Calculated properties

- MgCdSn4O6 [Pm], -1% biaxial strain in the (001) plane: TM calculated band gap 0.0 eV
- Ca2VO4 [I4/mmm]: optB86b-vdW magnetic moment 0.1 μB per atom
- Co3Si [Pm-3m], no spin: HSE12s (remark: doubtful: it includes the strain energy of another functional's geometry) energy relative to the ferromagnetically initialized state 1396 meV per Co atom
- NaLiLuSbS4 [P2/m]: r2SCAN meta-GGA harmonic average of the effective mass of holes over crystal directions 0.366 m_e